First-principles data

DD-RSH-CAM predicts that Mn at an interstitial site (Mn(i)) in triclinic Ge4Se3S (P-1, #2) (atomically ordered alloy) (remark: this charge state isn't settled) has a distance from the Mn atom to its nearest neighbour, S (charge +2) of 2.40 Å and a distance from the Mn atom to its nearest neighbour, S (charge 0) of 2.34 Å.